A C atom (in CH3; bonded to 3 H, and to O of the surface) of reacted CH2 (turned into CH3 (with H from the slab, on O)) on amorphous SiO2 with 4.1 OH per nm² (coverage 0.69 per nm²) was studied in PBEsol ΔSCF on r2SCAN+rVV10 geometries (remark: not checked against measurements; one small patch, and a learned potential made the glass; the surface is metastable, as it has a lower form; other products may be lower), where its C 1s core-level shift with respect to C bound to 4 H atoms in gaseous CH4 equals 1.51 eV.
A C atom (bonded to 2 H and 2 C; one of 2 alike) of intact adsorbed butanal on O-covered Mo(110) (0.50 ML, threefold sites, 2×1) (coverage = 0.89/nm2) was studied in PBEsol ΔSCF on r2SCAN+rVV10 geometries (remark: not checked against measurements), where its core-level C 1s binding-energy shift (relative to C bonded to 2 H and 2 C in gaseous butanal, 1.52 and 1.52 Å from its heavy neighbours, after adding the adsorbate-free surface's work function) equals -1.38 eV.
A C atom (in C3H9Si; bonded to 3 H and Si; C-Si 1.87 Å) of the adsorbed product of the step SiMe3(NMe2) → SiMe3* + NMe2* on clean (0001) surface of β-Si3N4 (coverage = 0.67/nm2) was studied in HSE06 ΔSCF on r2SCAN+rVV10 geometries (remark: not checked against measurements; the surface is metastable, as it has a lower form; the product may have lower forms), where its ΔBE(C 1s) vs. C bonded to 3 H and 1 Si in Me3SiNMe2(g) equals 0.06 eV.
Within RPBE ΔSCF on r2SCAN+rVV10 geometries, a C atom (in C11H13Hf; bonded to 3 H and Hf) of reacted HfCp2Me2 (split into C11H13Hf (on O) and CH3 (on Ru)) on 0.25 ML O(hcp)/Ru(0001)-(2×2) (coverage = 0.99/nm2) (remark: not checked against measurements; other products may be lower) is found to have a core-level C 1s binding-energy shift (relative to C bonded to 3 H and Hf in gaseous HfCp2Me2, after adding the adsorbate-free surface's work function) of -0.69 eV.
A C atom (in C5HF6O2; bonded to 3 F and C; one of 2 alike) of reacted hexafluoroacetylacetone (enol) (split into C5HF6O2 (on Hf) and H (on O)) on hydroxylated monoclinic HfO2(-111), with 2.3 terminal OH and 2.3 bridging OH per nm² (coverage 0.76 per nm²) was studied in r2SCAN ΔSCF on r2SCAN+rVV10 geometries (remark: not checked against measurements; other products may be lower), where its C 1s core-level shift with respect to the C atom of gaseous hexafluoroacetylacetone that is bonded to 3 F and C and lies 1.32, 1.34, 1.35 and 1.54 Å from its heavy neighbours equals -1.21 eV, its initial-state part of the C 1s shift (relative to C bonded to 3 F and C in gaseous Hhfac, 1.32, 1.34, 1.35 and 1.54 Å from its heavy neighbours) equals -0.17 eV and its final-state (screening) part of the C 1s shift (relative to C bonded to 3 F and C in gaseous Hhfac, 1.32, 1.34, 1.35 and 1.54 Å from its heavy neighbours) equals -1.04 eV.
Within r2SCAN ΔSCF on r2SCAN+rVV10 geometries, a C atom (bonded to 3 H and C; one of 3 alike) of intact adsorbed tBuOH on amorphous Al2O3 with a surface OH density of 7.2 nm⁻² (coverage = 0.90/nm2) (remark: not checked against measurements; one small patch, and a learned potential made the glass; the surface is metastable, as it has a lower form) is found to have a core-level C 1s binding-energy shift (relative to C bonded to 3 H and C in gaseous tBuOH) of 0.36 eV, an initial-state part of the C 1s shift (relative to C bonded to 3 H and C in gaseous tBuOH) of 1.23 eV and a final-state (screening) part of the C 1s shift (relative to C bonded to 3 H and C in gaseous tBuOH) of -0.87 eV.
Within PBEsol ΔSCF on r2SCAN+rVV10 geometries, a C atom (bonded to 2 N, and to Si of the surface) of intact adsorbed 1,3-dimethylimidazol-2-ylidene on (2×1)-reconstructed Si(100) surface with each dimer atom capped by one Cl (coverage = 0.85/nm2) (remark: not checked against measurements; a bond of the surface opens; less sure, as electrons probably drifted into a level that the hole pulls down) is found to have a core-level C 1s binding-energy shift (relative to C bonded to 2 N in gaseous IMe) of 1.89 eV.
A C atom (in CO; bonded to O, and to 3 Rh of the surface; one of 2 alike) of reacted dicobalt hexacarbonyl tert-butylacetylene (split into C10H10Co2O4 (on Rh) and 2 × CO (on Rh)) on bare Rh(111) (coverage 1.01 per nm²) was studied in RPBE ΔSCF on r2SCAN+rVV10 geometries (remark: not checked against measurements; other products may be lower), where its core-level C 1s binding-energy shift (relative to C bonded to O and Co in gaseous CCTBA, after adding the adsorbate-free surface's work function) equals -2.65 eV.